diamond cubic Si, Se_Si-F_i pair, charge 0, spin 1/2, about Cs symmetry, nucleus: Si with 3 Si at 2.34 Å and 1 Se at 2.41 Å, 4.15 Å from the atom with the most spin; r²SCAN on HSE06 geometries (remark: probably depends on the cell's size; sensitive to the k-mesh; the isotropic part lacks core polarization); ²⁹Si isotropic hyperfine coupling constant: -9.87 MHz; ²⁹Si dipolar hyperfine coupling T (A∥ = a_iso + 2T): -6.94 MHz